Computed values

## orthorhombic TiNbO$_4$ (Pmn2$_1$), (100) in-plane biaxial strain of +1.2%
PBE results
DOS within ~0.4 eV of E$_F$: 0.394 states/eV per atom

## Mo5B6 (Cmmm), on the lattice of Ta5B6
r2SCAN+rVV10+SOC results
DOS within ~0.4 eV of E$_F$: 0.447 states/eV per atom

## trigonal SnHf$_2$MoS$_8$ (P3m1), at p = 8 GPa
rVV10 results
DOS within ~0.4 eV of E$_F$: 0.207 states/eV per atom

## Ru3IrO8 (C2/m)
PBEsol results
DOS within ~0.4 eV of E$_F$: 0.547 states/eV per atom

## cubic NbO$_2$ (Pa$\bar{3}$), in the RuO$_2$ lattice
revPBE results
DOS within ~0.4 eV of E$_F$: 0.589 states/eV per atom

## PdSe (P42/m)
LDA results
DOS within ~0.4 eV of E$_F$: 0.226 states/eV per atom

## E-phase TiNiSi, (001) in-plane biaxial strain of +2%
rev-vdW-DF2 results
DOS within ~0.4 eV of E$_F$: 0.578 states/eV per atom

## Zr4Pb4C5Ge3 (P3m1)
rev-vdW-DF2 results
DOS within ~0.4 eV of E$_F$: 0.451 states/eV per atom